DFT results

[B2GP-PLYP-D3(BJ)//ωB97X-D3(BJ)] dissociative ionization of gaseous CoO(OH) to CoO⁺ + OH + 2e⁻ by electron impact (remark: not checked against measurements): thermodynamic threshold energy at 0 K = 12.65 eV
[B2GP-PLYP-D3(BJ)//ωB97X-D3(BJ)] gas-phase dissociative electron attachment e⁻ + SnMe3(NHtBu) → SnMe2(NHtBu)⁻ + CH3 (remark: not checked against measurements): thermodynamic threshold energy at 0 K = 1.10 eV
[PBE0-D3(BJ)//ωB97X-D3(BJ)] e + WO₂ → O + WO+ + 2e (dissociative ionization, gas phase) (remark: not checked against measurements): thermodynamic threshold energy at 0 K = 14.49 eV
[r2SCAN-D4//ωB97X-D3(BJ)] gas-phase DEA channel (NbF₅)2 + e⁻ → NbF₅⁻ + NbF₅ (remark: not checked against measurements): thermodynamic threshold energy at 0 K = -0.60 eV
[ωB97M-V//ωB97X-D3(BJ)] the gas-phase ion-pair formation e⁻ + La(OMe)3 → La(OMe)2⁺ + OCH3⁻ + e⁻ (remark: not checked against measurements): thermodynamic threshold energy at 0 K = 7.91 eV
[B2GP-PLYP-D3(BJ)//ωB97X-D3(BJ)] gas-phase ion-pair formation e⁻ + BMe2(OiPr) → BMe2⁺ + OiPr⁻ + e⁻ (remark: not checked against measurements): thermodynamic threshold energy at 0 K = 10.11 eV
[B2GP-PLYP-D3(BJ)//ωB97X-D3(BJ)] the gas-phase dissociative electron attachment e⁻ + Ta(vinyl)Cl4 → Ta(vinyl)Cl3⁻ (rearranged) + Cl (remark: not checked against measurements): thermodynamic threshold energy at 0 K = 1.48 eV
[B2GP-PLYP-D3(BJ)//ωB97X-D3(BJ)] reaction ReO(OH)(g) + e⁻ → ReO(g) + OH⁻(g) (remark: not checked against measurements; a ground state's spin is unsure; lacks the spin-orbit correction): thermodynamic threshold energy at 0 K = 3.36 eV
[ωB97M-V//ωB97X-D3(BJ)] dissociative ionization of gaseous LaCl₃(AsH₃) to LaCl₃⁺ + AsH₃ + 2e⁻ by electron impact (remark: not checked against measurements): thermodynamic threshold energy at 0 K = 10.68 eV
[ωB97M-V//ωB97X-D3(BJ)] Co(NO)(N₂)⁻ formation through loss of neutral CO in DEA to gaseous Co(CO)(NO)(N₂) (remark: not checked against measurements; spin-contaminated): thermodynamic threshold energy at 0 K = 0.15 eV
[PBE0-D3(BJ)//ωB97X-D3(BJ)] non-resonant production of the fragment ion pair Zn⁺ + CF₃⁻ by electron impact on gaseous Zn(CF₃) (remark: not checked against measurements): thermodynamic threshold energy at 0 K = 8.48 eV
[CCSD(T)//ωB97X-D3(BJ)] gas-phase ion-pair formation e⁻ + Te(NH2)(NEtMe) → Te(NH2)⁻ + NEtMe⁺ (rearranged) + e⁻ (remark: not checked against measurements): thermodynamic threshold energy at 0 K = 5.52 eV
[CCSD(T)//ωB97X-D3(BJ)] GaF₂⁻ formation by electron attachment to gas-phase GaF₃ with loss of a neutral fluorine atom (remark: not checked against measurements): thermodynamic threshold energy at 0 K = 2.35 eV
[B2GP-PLYP-D3(BJ)//ωB97X-D3(BJ)] ionizing electron–MoCl(CO)₃ collision producing MoCl(CO)₂ + CO⁺ + 2e in the gas phase (remark: not checked against measurements; a ground state's spin is unsure): thermodynamic threshold energy at 0 K = 16.14 eV
[r2SCAN-D4//ωB97X-D3(BJ)] the gas-phase dissociative ionization e⁻ + PCl2(SMe) → PCl(SMe) + Cl⁺ + 2 e⁻ (remark: not checked against measurements): thermodynamic threshold energy at 0 K = 16.29 eV
[ωB97M-V//ωB97X-D3(BJ)] the gas-phase ion-pair formation e⁻ + SH(NEtMe) → SH⁻ + NEtMe⁺ (rearranged) + e⁻ (remark: not checked against measurements): thermodynamic threshold energy at 0 K = 5.44 eV
[B2GP-PLYP-D3(BJ)//ωB97X-D3(BJ)] gas-phase dissociative ionization e⁻ + CH2(SiMe3)2 → (CH3)2SiCH2Si(CH3)3 + CH3⁺ + 2 e⁻, parent molecule: bis(trimethylsilyl)methane (remark: not checked against measurements): thermodynamic threshold energy at 0 K = 13.60 eV
[PBE0-D3(BJ)//ωB97X-D3(BJ)] e + NClBr₂ → Br + NClBr+ + 2e (dissociative ionization, gas phase) (remark: not checked against measurements): thermodynamic threshold energy at 0 K = 10.86 eV
[B2GP-PLYP-D3(BJ)//ωB97X-D3(BJ)] gas-phase dissociative electron attachment e⁻ + SnMe2(CF3) → SnMe(CF3) + CH3⁻ (remark: not checked against measurements): thermodynamic threshold energy at 0 K = 1.56 eV
[B2GP-PLYP-D3(BJ)//ωB97X-D3(BJ)] GeH₂I⁻ formation by electron attachment to gas-phase GeH₂I₂ with loss of a neutral iodine atom (remark: not checked against measurements): thermodynamic threshold energy at 0 K = 0.29 eV
[CCSD(T)//ωB97X-D3(BJ)] gas-phase dissociative ionization e⁻ + InMe(O2CH) → InMe + O2CH⁺ (rearranged) + 2 e⁻ (remark: not checked against measurements): thermodynamic threshold energy at 0 K = 10.50 eV
[ωB97M-V//ωB97X-D3(BJ)] gas-phase dissociative electron attachment e⁻ + GeMe2(iPr) → GeMe2 + iPr⁻ (remark: not checked against measurements; a structure keeps a stray imaginary mode): thermodynamic threshold energy at 0 K = 1.99 eV
[PBE0-D3(BJ)//ωB97X-D3(BJ)] ionizing electron–NbCl₅(OH₂) collision producing NbCl₅ + H₂O⁺ + 2e in the gas phase (remark: not checked against measurements): thermodynamic threshold energy at 0 K = 13.00 eV
[CCSD(T)//ωB97X-D3(BJ)] the gas-phase ion-pair formation e⁻ + Co(OMe)2 → Co(OMe)⁻ + OCH3⁺ (rearranged) + e⁻ (remark: not checked against measurements): thermodynamic threshold energy at 0 K = 9.99 eV